PBEsol gives the (11-20) surface of MgYPt2Si2 (P-3m1) (6.3 Å film) a surface energy σ of 1.60 J m⁻².

r²SCAN gives the (010) surface of C4FeSc3 (Immm) (4.3 Å film) a surface energy σ of 2.38 J m⁻².

HSE06 gives the (001) surface of Ni8Ga2Sb (C2/m) (10.9 Å film) (remark: doubtful: it includes the strain energy of another functional's geometry) a surface energy σ of 1.95 J m⁻².

r2SCAN+rVV10 predicts that the (001) surface of B12Lu (Fm-3m) (11.1 Å film) has a surface energy σ of 4.21 J m⁻².

PBEsol gives the (100) surface of CrHfN (P4/nmm) (9.3 Å film) (remark: doubtful) a surface energy σ of 3.17 J m⁻².

MS-B86bl predicts that the (100) surface of AuFe2Rh (I4/mmm) (5.7 Å film) (remark: doubtful: it includes the strain energy of another functional's geometry) has a surface energy σ of 2.04 J m⁻².

r²SCAN predicts that the (100) surface of BaCs2I4 (C2/m) (13.4 Å film) has a surface energy σ of 0.09 J m⁻².

r²SCAN gives the (11-20) surface of Sc2Y3 (R-3m) (5.1 Å film) a surface energy σ of 1.17 J m⁻².

PBEsol predicts that the (11-20) surface of MnSe (P63/mmc) (5.6 Å film) (remark: not the ground state) has a surface energy σ of 0.75 J m⁻².

PBEsol predicts that the (101) surface of Ni5Cu (P4/mmm) (7.2 Å film) has a surface energy σ of 2.53 J m⁻².

HSE06 predicts that the (110) surface of Cu2HfSe2Te (C2/m) (3.8 Å film) has a surface energy σ of 0.31 J m⁻².

PBEsol gives the (010) surface of Pb5SnS6 (C2/m) (18.7 Å film) a surface energy σ of 0.44 J m⁻².

SOGGA gives the (010) surface of beta-CdO4U (14.1 Å film) (remark: doubtful: it includes the strain energy of another functional's geometry) a surface energy σ of 0.30 J m⁻².

HSE06 predicts that the (100) surface of CaCd2Cu9 (P4/mbm) (8.3 Å film) (remark: doubtful: it includes the strain energy of another functional's geometry) has a surface energy σ of 1.22 J m⁻².

HSE06 predicts that the (110) surface of C3Ti2Zr (I4/mmm) (6.7 Å film) (remark: doubtful: it includes the strain energy of another functional's geometry) has a surface energy σ of 1.65 J m⁻².

PET-MAD-S 1.6 (machine-learned potential) gives the (11-20) surface of PdSe (R3m) (21.2 Å film) a surface energy σ of 0.35 J m⁻².

LDA predicts that the (101) surface of CuHfTi (P4/mmm) (11.7 Å film) (remark: doubtful: it includes the strain energy of another functional's geometry) has a surface energy σ of 2.66 J m⁻².

PBEsol predicts that the (110) surface of MgY2Sc (P4mm) (12.4 Å film) has a surface energy σ of 1.07 J m⁻².

r²SCAN predicts that the (10-10) surface of Ba2MnSe6Ti (P-3m1) (6.0 Å film) (remark: not the ground state; doubtful: it includes the strain energy of another functional's geometry) has a surface energy σ of 0.26 J m⁻².

PBEsol gives the (10-10) surface of Al2HfPd3 (P-3m1) (7.7 Å film) a surface energy σ of 1.81 J m⁻².

r²SCAN predicts that the (100) surface of BaO3PtSr (C2/m) (6.5 Å film) has a surface energy σ of 0.63 J m⁻².

r²SCAN predicts that the (11-20) surface of O6TaTi2 (P-31m) (9.9 Å film) has a surface energy σ of 1.08 J m⁻².

LDA predicts that the (101) surface of Ni2Si2Sr (I4/mmm) (3.7 Å film) (remark: doubtful: it includes the strain energy of another functional's geometry) has a surface energy σ of 1.59 J m⁻².

r2SCAN+SOC predicts that the (101) surface of Au4MgTi (P4/mmm) (12.7 Å film) (remark: doubtful: it includes the strain energy of another functional's geometry) has a surface energy σ of 1.58 J m⁻².